DFT results

We ran PBEsol on HSE06 geometries on H in an interstitial position adjacent to an Al-for-Si substitution (H$_{\mathrm{i}}$–Al$_{\mathrm{Si}}$) in β-Si$_{3}$N$_{4}$ (P6$_{3}$/m, #176) (charge -1, spin 1/2, about Cs symmetry, nucleus: N with 3 Si at 1.74 Å, 2.51 Å from the atom with the most spin) (remark: this charge is never the stable one) and found that its isotropic hyperfine parameter A$_{iso}$ of ¹⁴N is 3.71 MHz, its dipolar hyperfine coupling T of ¹⁴N (A∥ = A$_{iso}$ + 2T) is 2.40 MHz, its ¹⁴N quadrupole coupling constant e²qQ/h is -2.17 MHz and its atomic spin population (Voronoi partitioning) is 0.041 electrons.